DFT results

single layer of NbOI2-type TaOCl2, initialized with a polar distortion and relaxed by DFT-r2SCAN (remark: not checked against measurements; it has no polar well) → VB edge position relative to E_vac on the upper side -5.971 eV, vacuum-aligned CBM (top-side vacuum reference) -4.780 eV
bilayer with SnSe2 below and SnSSe above, AbC BaC stacking, SnSSe layered Se-Sn-S from the bottom, stacking listed bottom to top, anions in uppercase, layers strained to a common in-plane lattice constant by DFT (LDA) (remark: not checked against measurements) → VB edge position relative to E_vac on the upper side -6.304 eV, vacuum-aligned CBM (top-side vacuum reference) -5.823 eV
monolayer PtSe2 on a polar monolayer of α-In2Se3-type In2Te3, 2×2 on √3×√3 cells, rotated by 30°, the polar layer strained to fit, the polar layer's dipole towards PtSe2, which lies on its fourfold side by rev-vdW-DF2 with spin-orbit coupling (remark: not checked against measurements) → VBM w.r.t. upper vacuum, at Γ (folded supercell zone) -4.752 eV, layer-resolved VBM weight (layer 1, numbered bottom to top) 100 %, layer-resolved VBM weight (layer 2, numbered bottom to top) 0.00 %, E_CBM − E_vac(above) at M of the supercell's folded zone -4.570 eV, proportion of the conduction-band-edge state localised in layer 1 from the bottom 25 %, proportion of the conduction-band-edge state localised in layer 2 from the bottom 75 %
bilayer with PtSe2 below and ZrSSe above, AbC AcB stacking, ZrSSe layered S-Zr-Se from the bottom, stacking listed bottom to top, anions in uppercase, layers strained to a common in-plane lattice constant by r2SCAN+rVV10 (remark: not checked against measurements) → VBM energy at 0.17 of the way from Γ to K, with the vacuum level above the slab set to zero -5.950 eV, layer-resolved VBM weight (layer 1, numbered bottom to top) 91 %, layer-resolved VBM weight (layer 2, numbered bottom to top) 9 %, E_CBM(M) − E_vac (top side) -5.250 eV, proportion of the conduction-band-edge state localised in layer 1 from the bottom 1 %, proportion of the conduction-band-edge state localised in layer 2 from the bottom 99 %
bilayer with HfS2 below and PtSSe above, AbC BaC stacking, PtSSe layered Se-Pt-S from the bottom, stacking listed bottom to top, anions in uppercase, layers strained to a common in-plane lattice constant by rev-vdW-DF2 (remark: not checked against measurements) → VB edge position relative to E_vac on the upper side -6.557 eV, vacuum-aligned CBM (top-side vacuum reference) -6.168 eV
antiparallel bilayer of H-WTe2 on ZrS2 in AbC BaB stacking, stacking listed bottom to top, anions in uppercase, layers strained to a common in-plane lattice constant by optB86b-vdW (remark: not checked against measurements; rough, as the gap is nearly or fully closed) → VB edge position relative to E_vac on the upper side -4.923 eV, vacuum-aligned CBM (top-side vacuum reference) -5.086 eV
a parallel bilayer of WSi2N4 in AbBcBbA BcCaCcB stacking, at -4% biaxial strain, sites lettered from the bottom, anions in capitals by r2SCAN+rVV10 (remark: not checked against measurements) → vacuum-aligned VBM at K (upper-side vacuum) -5.665 eV, layer-resolved VBM weight (layer 1, numbered bottom to top) 100 %, layer-resolved VBM weight (layer 2, numbered bottom to top) 0.00 %, E_CBM(M) − E_vac (top side) -2.692 eV, proportion of the conduction-band-edge state localised in layer 1 from the bottom 10 %, proportion of the conduction-band-edge state localised in layer 2 from the bottom 90 %
bilayer of GaSe-type Ga2SSe (Se-Ga-Ga-S from the bottom) on SnS2 in AbC BccB stacking, stacking listed bottom to top, anions in uppercase, layers strained to a common in-plane lattice constant by rev-vdW-DF2 (remark: not checked against measurements) → VB edge position relative to E_vac on the upper side -6.252 eV, vacuum-aligned CBM (top-side vacuum reference) -5.640 eV
bilayer of GaSe-type GaInS2 (S-In-Ga-S from the bottom) on PtSe2 in AbC BccB stacking, stacking listed bottom to top, anions in uppercase, layers strained to a common in-plane lattice constant by rev-vdW-DF2 with spin-orbit coupling (remark: not checked against measurements) → Γ-point valence band edge referenced to the upper vacuum level -5.366 eV, layer-resolved VBM weight (layer 1, numbered bottom to top) 100 %, layer-resolved VBM weight (layer 2, numbered bottom to top) 0.00 %, CBM at Γ vs. vacuum (top surface) -4.400 eV, proportion of the conduction-band-edge state localised in layer 1 from the bottom 6 %, proportion of the conduction-band-edge state localised in layer 2 from the bottom 94 %
ZrSSe (S-Zr-Se from the bottom) on SnSe2 bilayer with both layers on AbC sites, stacking listed bottom to top, anions in uppercase, layers strained to a common in-plane lattice constant by rev-vdW-DF2 (remark: not checked against measurements) → VB edge position relative to E_vac on the upper side -6.027 eV, vacuum-aligned CBM (top-side vacuum reference) -5.502 eV
α-In2Se3-type AlInSeTe2 monolayer, atomic planes Te/Al/Se/In/Te from bottom to top, polar initial geometry, 4-coordinated metal lower and 6-coordinated metal upper, then relaxed by HSE06 on r2SCAN+rVV10 geometries (remark: not checked against measurements) → Γ-point valence band edge referenced to the upper vacuum level -5.807 eV, E_CBM(M) − E_vac (top side) -4.435 eV
bilayer of GaSe-type In2SSe (S-In-In-Se from the bottom) in AbbA CbbC stacking, site order: bottom to top, uppercase = anion by HSE06 on r2SCAN+rVV10 geometries (remark: not checked against measurements) → VBM energy at 0.19 of the way from Γ to K, with the vacuum level above the slab set to zero -6.211 eV, layer-resolved VBM weight (layer 1, numbered bottom to top) 61 %, layer-resolved VBM weight (layer 2, numbered bottom to top) 39 %, CBM at Γ vs. vacuum (top surface) -4.193 eV, proportion of the conduction-band-edge state localised in layer 1 from the bottom 34 %, proportion of the conduction-band-edge state localised in layer 2 from the bottom 66 %
CdI2-type ZnCl2 bilayer with antiparallel AbC AcB stacking, site order: bottom to top, uppercase = anion by optB86b-vdW (remark: not checked against measurements) → VB edge position relative to E_vac on the upper side -7.895 eV, vacuum-aligned CBM (top-side vacuum reference) -3.555 eV
antiparallel bilayer of GaSe-type AlSe on GaSe in AbbA BaaB stacking, stacking listed bottom to top, anions in uppercase, layers strained to a common in-plane lattice constant by DFT (LDA) (remark: not checked against measurements) → VB edge position relative to E_vac on the upper side -5.681 eV, vacuum-aligned CBM (top-side vacuum reference) -4.167 eV
bilayer of PtSSe (Se-Pt-S from the bottom) on PtSSe (S-Pt-Se from the bottom) in AbC BcA stacking, site order: bottom to top, uppercase = anion by rev-vdW-DF2 (remark: not checked against measurements) → VB edge position relative to E_vac on the upper side -6.299 eV, vacuum-aligned CBM (top-side vacuum reference) -5.265 eV
1L CdCl2 on 1L ZrSe2 in parallel orientation with AbC BcA registry, stacking listed bottom to top, anions in uppercase, layers strained to a common in-plane lattice constant by DFT (LDA) (remark: not checked against measurements) → VB edge position relative to E_vac on the upper side -5.658 eV, vacuum-aligned CBM (top-side vacuum reference) -5.373 eV